DFT results

r2SCAN+U gives Ti2VO4 (C2/c) a magnetic moment per atom of 0.00 μB per atom. r2SCAN+rVV10 predicts that Ag16Sn7WTe16Se8 (Pm) has a magnetic moment per atom of 0.00 μB per atom. DFT (r2SCAN) gives ErB2C2 (P4/mbm) (remark: 4f moments left out) a magnetic moment per atom of 0.00 μB per atom. DFT (r2SCAN) gives Ca4N2S (Cmcm) a magnetic moment per atom of 0.00 μB per atom. r2SCAN+rVV10 predicts that Ge3AsP2 (C2/m) has a magnetic moment per atom of 0.00 μB per atom. HSEsol gives BiWSbO6 (C2) a magnetic moment per atom of 0.00 μB per atom. r2SCAN+rVV10 gives Zr3Tc2In (P4/mmm) a magnetic moment per atom of 0.00 μB per atom. DFT (r2SCAN) gives YPd5P (P4/mmm) a magnetic moment per atom of 0.00 μB per atom. hybrid DFT (HSE06) predicts that Na2SiO3 (sodium metasilicate) (Cmc21) has a magnetic moment per atom of 0.00 μB per atom. HSEsol predicts that Mg7RuBe8Si16P32 (P1) has a magnetic moment per atom of 0.00 μB per atom. DFT (r2SCAN) predicts that Sc2Pt (Pnma) has a magnetic moment per atom of 0.00 μB per atom. DFT (r2SCAN) gives Th3Ru (Cmcm) a magnetic moment per atom of 0.00 μB per atom. DFT (r2SCAN) gives Mg7NbO6(O2)5 (R3) a magnetic moment per atom of 0.00 μB per atom. LAK gives Cs2Te4O9 (cesium tetratellurite) (I-42d) a magnetic moment per atom of 0.00 μB per atom. DFT (r2SCAN) gives TaRuPd2 (P4/mmm) a magnetic moment per atom of 0.00 μB per atom. DFT (r2SCAN) gives BaSrLa8Si6O26 (P3) a magnetic moment per atom of 0.00 μB per atom. r2SCAN+U gives Na2CoGaO4 (R-3m) a magnetic moment per atom of 0.00 μB per atom. DFT (r2SCAN) gives SrAu3In3 (Pmmn) a magnetic moment per atom of 0.00 μB per atom. r2SCAN+rVV10 predicts that LaAgTe2 (P2/m) has a magnetic moment per atom of 0.00 μB per atom. DFT (r2SCAN) gives Sc4Ga2O9 (P21/c) a magnetic moment per atom of 0.00 μB per atom. DFT (r2SCAN) predicts that Hf2ZrAs (P42/n) has a magnetic moment per atom of 0.00 μB per atom. r2SCAN+rVV10 gives Ta5Ge3B (P63/mcm) a magnetic moment per atom of 0.00 μB per atom. DFT (r2SCAN) predicts that Be2Si2AsP3 (C2) has a magnetic moment per atom of 0.00 μB per atom. DFT (r2SCAN) predicts that LiIr (Pmmn) has a magnetic moment per atom of 0.00 μB per atom.